Simulation summary

gas-phase DEA reaction ZrHF + e⁻ → ZrH + F⁻ by r²SCAN-D4//ωB97X-D3(BJ) (remark: not checked against measurements; a ground state's spin is unsure) => 0 K thermochemical threshold energy 3.40 eV